Compound; Space group; Functional; Volume per atom [Å³ per atom]
Ba2Ag2Te2S; R-3m; GGA-PBE; 32
CaRu4B4 (calcium ruthenium boride); P42/n; r²SCAN; 12
NaLiY2Te4 (sodium lithium yttrium telluride); Imma; r²SCAN; 30
Sn5Ca6Si7O30; P-1; r2SCANh; 12
K3LuBr6 (potassium lutetium bromide); R-3c; r2SCAN+rVV10; 34
Ac3Rb2AsS4; R-3m; r2SCAN+rVV10; 33
ScTi4Si3 (scandium titanium silicide); Cmcm; GGA-PBE; 16
Ce3NpO8 (cerium neptunium oxide); R-3m; r²SCAN; 13